Simulation summary

formula; case; method; remark; initial-state Zn 1s binding-energy shift (relative to its element's mean in the defect-free film) [eV]; initial-state Zn 1s binding-energy shift (relative to the same atom without the defect) [eV]
amorphous InGaZnO4 cooled from the melt at 270 K/ps; "Zn atom (bonded to 5 O; to 3 O without the defect; 2.26 Å from the defect) at an O vacancy holding one H (charge +1; as H on metal; the missing O was bonded to 1 In and 3 Zn; nearest metals Zn at 1.9 Å, Zn at 2.3 Å, In at 2.6 Å, Zn at 2.9 Å and Ga at 3.2 Å)"; r²SCAN; "not checked against measurements; a learned potential made the glass; includes a lasting rearrangement of the glass; without the cell's charged background, about 0.2 eV higher per unit of positive charge; with the core hole its sign may differ"; -0.28; -0.98